{"compound": "amorphous InGaZnO4 (cooled at 270 K/ps)", "system": "Ga atom (neighbours O at 1.82, 1.82 and 1.83 Å; nearest metal Zn at 2.75 Å; 2.15 Å from the defect) with the most spin in its sphere at an O vacancy (charge +1; the missing O was bonded to 1 In, 1 Ga and 1 Zn; nearest metals Zn at 1.7 Å, Ga at 2.1 Å, In at 2.5 Å, Ga at 3.2 Å and Ga at 3.5 Å)", "method": "HSE06 on r2SCAN geometries", "remark": "not checked against measurements; a learned potential made the glass; this method's Ga and In couplings were 30 to 70% too small in two measured radicals; the isotropic part lacks core polarization; this form is never the stable one in HSE06", "isotropic average Tr(A)/3 of the ⁶⁹Ga hyperfine tensor [MHz]": 1091, "⁶⁹Ga principal hyperfine coupling (smallest in magnitude) [MHz]": 1027, "⁶⁹Ga hyperfine tensor eigenvalue of second-largest magnitude [MHz]": 1028, "⁶⁹Ga hyperfine coupling Azz (largest-magnitude principal value) [MHz]": 1217}
{"compound": "amorphous-phase Ga2O3", "system": "Ga atom (neighbours O at 1.82, 1.82, 1.89 and 1.92 Å; nearest metal Ga at 2.87 Å; 3.89 Å from the defect) at an O vacancy (charge +1; the missing O was bonded to 3 Ga; nearest metals Ga at 1.9 Å, Ga at 2.0 Å, Ga at 2.2 Å, Ga at 3.1 Å and Ga at 3.3 Å)", "method": "LAK on r2SCAN geometries", "remark": "not checked against measurements; a learned potential made the glass; the isotropic part lacks core polarization; this form is never the stable one in HSE06", "isotropic average Tr(A)/3 of the ⁶⁹Ga hyperfine tensor [MHz]": 65.5, "⁶⁹Ga principal hyperfine coupling (smallest in magnitude) [MHz]": 63.0, "⁶⁹Ga hyperfine tensor eigenvalue of second-largest magnitude [MHz]": 63.4, "⁶⁹Ga hyperfine coupling Azz (largest-magnitude principal value) [MHz]": 70.2}